DFT results

a-InGaZnO<sub>4</sub> model prepared by cooling at 270 K/ps, O atom (bonded to 1 In and 3 Ga; 3.68 Å from the defect) at an O vacancy holding one H (charge -1; as H on metal; the missing O was bonded to 1 In, 1 Ga and 1 Zn; nearest metals Zn at 1.5 Å, Ga at 2.0 Å, In at 2.8 Å, In at 3.2 Å and Ga at 3.3 Å) / DFT (r2SCAN) (remark: not checked against measurements; a learned potential made the glass; it may ionize in a larger cell; metals trap two of the electrons, and in HSE06 such forms are almost never as stable as charge +1; without the cell's charged background, about 0.2 eV higher per unit of positive charge; with the core hole its sign may differ) / initial-state chemical shift of the O 1s binding energy from its mean in the defect-free film -0.14 eV / O 1s binding energy shift in the initial-state approximation, relative to the same atom without the defect 0.13 eV